Computed values

| Crystal | Space group | System | Theory | Remark | Surface energy σ [J m⁻²] | measured |
|---|---|---|---|---|---|---|
| ScCu2N2I (11-20) surface | P-6m2, hexagonal | 4.8 Å thick film | PBEsol | - | 0.71 | - |
| NiSi (0 1 0) surface | Pmmn, orthorhombic | 9.9 Å thick film | PW91 | doubtful: it includes the strain energy of another functional's geometry | 1.55 | - |
| beta-MoGe2 (1 0 1) surface | - | 12.4 Å thick film | r²SCAN | doubtful: it includes the strain energy of another functional's geometry | 1.65 | - |
| In2S3 | R-3c | (10-11) surface, 5.5 Å film | PBE | - | 0.27 | - |
| B20 MnSi (0 0 1) surface | P2_13, cubic | 8.9 Å thick film | BLYP | doubtful: it includes the strain energy of another functional's geometry | 1.40 | - |
| LaAgOS (1 0 0) surface | P4/nmm, tetragonal | 8.1 Å thick film | PET-OMAD-S (machine-learned potential) | - | 0.56 | - |
| CdSiN2 (11-20) surface | R3m, rhombohedral | 4.7 Å thick film | PBE | doubtful: it includes the strain energy of another functional's geometry | 0.62 | - |
| ZrO2 (1 0 0) surface | P4_2/nmc, tetragonal | 10.7 Å thick film | SCAN | doubtful: it includes the strain energy of another functional's geometry | 1.37 | ZrO2 (tetragonal, P42/nmc): mean surface energy 0.9 J/m² (powder, nanostructure, surface enthalpy, nanocrystalline, area from XRD crystallite size, oxide melt solution calorimetry) |